First-principles data

We ran LDA on an anatase TiO2 supercell of 16 formula units containing 1 substitutional Be (Ti site) and 1 interstitial Be (relaxed to zero stress, lowest-energy configuration sampled, SG P1, axes as in ideal anatase, a ≤ b) (remark: the same calculation in PBEsol on the r2SCAN+rVV10 structure missed its lab check) and found that its ion-clamped dielectric constant in the a direction is 6.16, its high-frequency relative permittivity ε_∞ in the b direction is 6.54 and its clamped-ion dielectric constant in the c direction is 5.93.
We ran RPBE//rev-vdW-DF2 on the conversion of adsorbed Al(CH3)3Cl and adsorbed Ta(CH3)3Cl into adsorbed Ta(CH3)4Cl and adsorbed Al(CH3)2Cl on Al-terminated Al3Ta(110) (remark: only an estimate, as no saddle converged) and found that its ΔE‡ from the separately adsorbed reactants is 1.54 eV.
When an O atom (bonded to 3 In and 1 Ga at 2.11 to 2.17 Å) in a-InGaZnO4 obtained at a quenching rate of 270 K ps⁻¹ (pristine, quenched model 4) is calculated with r²SCAN with semicore states (remark: such values missed their lab check; a learned potential made the glass), the ¹⁷O quadrupolar coupling constant C_Q is -1.40 MHz.
We ran r²SCAN on r²SCAN+rVV10 geometries on a surface Ir atom (bonded to 9 Ir, and to Cl of the adsorbate; level with the adsorbate-free surface's top heavy atom; one of 3 alike) beside the adsorbed product of the step HfCl4 → HfCl3* + Cl* on clean Ir(111) surface (0.98 nm⁻² coverage) (remark: the product may have lower forms) and found that its atoms-in-molecules (AIM) charge on Ir in the ground state is 0.04 e, its Bader charge on Ir in the core-hole state, including the charge of the hole is -0.11 e and its spread of the Ir 4f7/2 initial-state shifts across like atoms (highest minus lowest) is 0.06 eV.